Relaxed structures from a DFT study of the aqueous equilibrium [As(C2H3O2)(OH)2] ⇌ [AsO(C2H3O2)(OH)]⁻ + H⁺; ligand, in any protonation state: acetate

They can include metastable forms and fragments. Learned potentials proposed many of the starting structures.

A dissolved species (1 As, 2 C, 4 H and 4 O atoms, charge -1, singlet), relaxed in B3LYP-D4 in a continuum of water:
11
pbc="F F F"
As 1.132 -0.757 1.781
O 0.095 0.19 0.308
C -0.209 -0.484 -0.769
C -0.914 0.325 -1.832
O 0.06 -1.683 -0.919
H -1.785 0.838 -1.396
H -0.228 1.102 -2.205
H -1.233 -0.315 -2.664
O 1.227 0.859 2.685
O -0.155 -1.425 2.627
H 2.01 1.351 2.385

A dissolved species (1 As, 2 C, 4 H and 4 O atoms, charge -1, singlet), relaxed in B3LYP-D4 in a continuum of water:
11
pbc="F F F"
As 1.038 1.947 -0.461
O -1.67 0.881 0.401
C -0.936 -0.076 0.124
C -1.413 -1.507 0.195
O 0.306 0.06 -0.257
H -2.439 -1.559 0.58
H -0.739 -2.092 0.84
H -1.372 -1.953 -0.812
O 1.521 2.199 1.131
O 2.566 1.235 -1.22
H 3.137 0.865 -0.523

A dissolved species with 12 outer waters (1 As, 2 C, 28 H and 16 O atoms, charge -1, singlet), relaxed in B3LYP-D4 in a continuum of water:
47
pbc="F F F"
As 0.626 2.376 0.224
O -2.32 2.235 0.07
C -1.887 1.353 -0.684
C -2.797 0.425 -1.442
O -0.607 1.185 -0.887
H -3.794 0.413 -0.986
H -2.376 -0.589 -1.485
H -2.883 0.797 -2.476
O 0.421 1.541 1.696
O 2.096 1.556 -0.452
H 2.311 0.683 -0.023
O 2.946 -0.776 0.738
H 2.92 -0.39 1.645
H 2.23 -1.462 0.738
O -1.909 -0.548 -4.943
H -2.717 -0.597 -4.41
H -1.183 -0.45 -4.28
O -3.799 1.934 2.368
H -4.191 1.049 2.406
H -3.389 1.99 1.475
O 2.685 0.981 -3.077
H 1.82 0.569 -3.3
H 2.517 1.33 -2.17
O -0.911 -0.837 1.599
H -1.056 -0.968 2.56
H -0.425 0.027 1.561
O 0.921 -2.612 0.631
H 0.878 -2.651 -0.348
H 0.195 -2.008 0.928
O 2.448 0.549 3.109
H 1.677 0.949 2.612
H 2.044 -0.028 3.774
O 0.172 -0.262 -3.167
H 0.485 -1.138 -2.839
H -0.113 0.22 -2.36
O -1.143 -0.701 4.416
H -1.241 0.275 4.263
H -1.973 -0.976 4.832
O 3.705 -1.362 -1.934
H 3.636 -1.126 -0.986
H 3.45 -0.532 -2.403
O -1.325 1.938 3.717
H -2.215 1.964 3.3
H -0.696 1.88 2.949
O 1.27 -2.578 -2.153
H 2.205 -2.241 -2.121
H 1.294 -3.387 -2.686
